| crystal | space group | theory | G [GPa] | E-modulus [GPa] | transverse contraction ratio | theoretical density [g/cm3] | bulk modulus of elasticity [GPa] | A^U |
|---|---|---|---|---|---|---|---|---|
| cubic Hg2Zn2OF6 | Fd-3m | DFT-r2SCAN | 29.6 | 81.8 | 0.38 | 7.76 | 114 | 0.07 |